DFT results

Within r2SCAN on HSE06 geometries, the Si_{B}-Vac_{N} associate in c-boron nitride (charge 0, spin 1, about C3v symmetry, nucleus: B with 4 N at 1.55 to 1.57 Å, 4.22 Å from the atom with the most spin, mean of 6 alike) is found to have a ¹¹B quadrupolar coupling constant CQ of -0.08 MHz and a spin-up minus spin-down electron count in the atom's Voronoi cell of 0.015 electrons.
titanium-doped wurtzite ZnO (4.17% of the cation sites) with 4.17% compensating cation vacancies (fully relaxed, one Zn₄₄Ti₂O₄₈ SQS, lowest unconstrained polarization switching pathway found for 48 f.u.) was studied in r2SCAN (remark: not checked against measurements), where its switching barrier Eb equals 40.5 meV per formula unit.
gallium nitride (F4̄3m, cubic) (tensile axis ∥ [111], all other σij = 0) was studied in r2SCAN, where its minimum eigenvalue of the acoustic tensor at 12.5% tensile strain equals 45.9 GPa.
Within PBEsol, the band of the Al-N stretch of NH bonded to Al and Hf (mixed with the bend of NH bonded to Al and Hf; twist of NH2 bonded to Al and Hf; one mode per cell) at the reacting site before the step N-H* + N-Hf(NH2)3* → (N)2Hf(NH2)2* + NH3 (earlier: HfCl4 binds at N-H and loses Cl as HCl, then NH3 replaces the grafted group's Cl with NH2, releasing HCl (three times)) on AlN(101̄0) with NH₂ and H coadsorbed one per site on all first-layer Al and N atoms respectively (lateral cell size 0.9 nm²) (remark: another conformer than in r2SCAN+rVV10) is found to have a harmonic frequency of 792 cm⁻¹.
Within PBEsol on HSE06 geometries, the Ga_{Si}-Kᵢ associate in alpha-quartz silica (charge +1, spin 1/2, about C1 symmetry, nucleus: Si with 4 O at 1.60 to 1.62 Å, 3.53 Å from the atom with the most spin) (remark: HSE06, which gave the structure, may spread the hole too far) is found to have a spin-up minus spin-down electron count in the atom's Voronoi cell of 0.000 electrons.
The Ca_{Ga}-Hᵢ associate in beta-gallium(III) oxide (charge +1, spin 1/2, on the Ga site with 6 O at a mean 2.00 Å, about C1 symmetry, nucleus: Ca with 6 O at 2.14 to 2.31 Å, part of the defect, 2.31 Å from the atom with the most spin) was studied in PBEsol on HSE06 geometries, where its CQ(⁴³Ca) equals 3.70 MHz and its spin-up minus spin-down electron count in the atom's Voronoi cell equals -0.002 electrons.
Within ωB97M-V//r2SCAN+rVV10, the etch reaction SnF4(s) + 3 H(Me2amd)(g) → SnF(Me2amd)3(g) + 3 HF(g) (Me2amd = N,N'-dimethylacetamidinate) of bulk SnF₄ crystal (I4/mmm) (remark: only r2SCAN+rVV10 has a lab check's verdict) is found to have an overall reaction energy per atom removed of 1.89 eV.
Within r2SCAN, the 16 O atoms (those within 4 Å of the defect) at an O vacancy with one H 2.6 Å away (charge -1; as H on metal; the missing O was bonded to 3 In and 1 Ga; the metals nearest to the vacant site are In at 1.7 Å, Ga at 2.2 Å, In at 2.2 Å, Ga at 2.5 Å and Ga at 3.5 Å) in amorphous In-Ga oxide (In:Ga = 2:1) (remark: not checked against measurements; a learned potential made the glass; metals trap two of the electrons, and in HSE06 such forms are almost never as stable as charge +1; without the cell's charged background, about 0.2 eV higher per unit of positive charge) is found to have a mean initial-state O 1s core-level shift (CLS) in binding energy vs. the same atoms without the defect of 0.14 eV.
Within HSE06, a Re_{Si} center in beta-silicon nitride (charge 0, spin 1/2, about Cs symmetry, nucleus: N with 2 Si at 1.69 to 1.71 Å and 1 Re at 1.92 Å, 1.92 Å from the atom with the most spin, mean of 2 alike) is found to have a ¹⁴N Fermi contact hyperfine constant of 0.21 MHz, a ¹⁴N anisotropic hyperfine constant b (A∥ = a + 2b) of 5.05 MHz, a ¹⁴N quadrupole coupling constant e²qQ/h of -1.45 MHz, a nuclear quadrupole coupling asymmetry η of 0.16, a spin-up minus spin-down electron count in the atom's Voronoi cell of 0.094 electrons and a s-orbital spin population in the atom's PAW sphere of 0.001 electrons.
Within optB88-vdW on rev-vdW-DF2 geometries, an ordered monolayer of the phosphonic acid C6H6F9O3P (R-PO(OH)2 → RPO3H* + ½ H2, R = 1H,1H,2H,2H-perfluorohexyl) on bare TiN(100) (2.8 molecules per nm², 1 per cell) (remark: this kind of calculation missed its lab check; such changes were mostly too negative; noisy by about 0.05 eV) is found to have a work function shift ΔΦ on coating of 0.54 eV.
A Ga atom (bonded to 4 O; 3.66 Å from the defect) at interstitial H (charge -1; as a hydroxyl; nearest metals In at 2.5 Å, In at 2.6 Å, In at 2.7 Å, In at 2.7 Å and In at 3.0 Å) in amorphous In-Ga-Zn oxide (In:Ga:Zn = 10:1:1) was studied in r2SCAN (remark: such values missed their lab check; a learned potential made the glass; it may ionize in a larger cell; metals trap two of the electrons, and in HSE06 such forms are almost never as stable as charge +1; includes a lasting rearrangement of the glass), where its ⁷¹Ga quadrupole coupling C_Q (eQV_zz/h) equals 14.8 MHz and its asymmetry parameter of the nuclear quadrupole interaction equals 0.09.
Within r2SCAN, the Cl_{C}-Mg_{Si} associate in 4H-silicon carbide (P6₃mc, hexagonal) (polytype 4H, defect charge -1, positions: C (4-fold Si coordination, 1.88-1.90 Å) and Si (4-fold C coordination, 1.88-1.89 Å)) is found to have a q_Bader(C) averaged over 2 atoms 4.0 Å from the defect center of -2.77 e.
A top Zr atom (originally bonded to 6 F) carrying 1 py (py = pyridine) on glassy ZrF₄ (lateral cell area of 1.39 nm²) was studied in r2SCAN+rVV10 (remark: one site of one small amorphous model), where its Bader charge of the Zr atom equals 2.85 e, its sum of the Bader charges of the ligands equals 0.18 e, its outward relaxation of the Zr atom equals 0.05 angstrom, its shortest Zr–surface bond length equals 2.04 angstrom and its number of surface bonds retained by the Zr atom equals 5.
Within r2SCAN+rVV10, a top Ti atom (originally bonded to 5 O) carrying 3 Me2amd (the surface has 3 H on its O atoms; Me2amd = N,N'-dimethylacetamidinate) on bare rutile-phase TiO₂(110) slab (lateral cell area of 1.15 nm²) (remark: a state may be metastable; crowded by its periodic images; sensitive to the slab's thickness) is found to have a Bader charge of the Ti atom of 2.28 e, a sum of the Bader charges of the ligands of -1.58 e, an outward relaxation of the Ti atom of 2.67 angstrom, a shortest Ti–surface bond length of 1.82 angstrom and a number of surface bonds retained by the Ti atom of 2.
Within ωB97X-D3(BJ), an intermediate minimum on the potential energy surface for the gas-phase ligand exchange CuCl + Ga(CH₃)₃ → Cu(CH₃) + Ga(CH₃)₂Cl (in the singlet state, with the new bonds and those yet to be cleaved) is found to have a r(Cu–Cl) of the scissile bond of 2.19 angstrom, a Mayer bond order of the Cu–Cl bond broken in the reaction of 0.67, a r(Ga–C) of the scissile bond of 2.41 angstrom, a Mayer bond order of the Ga–C bond broken in the reaction of 0.34, a Cu–C separation for the bond created by the reaction of 1.98 angstrom and a Mayer bond index of the Cu-C bond that the reaction creates of 0.76.
Vacancy-mediated migration of Y in Al₃Ni₂ (P3̄m1, trigonal) (substitutional on the Al site, paired with V_Al) was studied in RPBE on r2SCAN geometries (remark: not checked against measurements; the host rearranges differently round the pair and the lone vacancy), where its binding energy of the solute–vacancy pair (positive values mean binding) equals 1.92 eV.